First-principles data

## ordered Hf₀.₅Zr₀.₅O₂ (Pc, no. 7), La–F defect pair (La_Zr–F_O), polar orthorhombic phase, alternating Hf/Zr (001) layers, charge state -1, S = 1/2, O site coordinated by 1 Hf and 2 Zr (average distance 2.11 Å), approximately C1 symmetry
PBEsol on HSE06 geometries results
remark: this charge is never the stable one
net spin magnetization summed over all F sites: 0.02 electrons
net spin magnetization summed over all Hf sites: 0.13 electrons
net spin magnetization summed over all La sites: 0.00 electrons
net spin magnetization summed over all O sites: 0.30 electrons
net spin magnetization summed over all Zr sites: 0.55 electrons

## ZrSiO4 (I41/amd), F on O's site next to La on Zr's site, charge -1, spin 1/2, about Cs symmetry
HSE06 results
remark: this charge is never the stable one
net spin magnetization summed over all F sites: 0.03 electrons
net spin magnetization summed over all La sites: 0.00 electrons
net spin magnetization summed over all O sites: 0.19 electrons
net spin magnetization summed over all Si sites: 0.02 electrons
net spin magnetization summed over all Zr sites: 0.76 electrons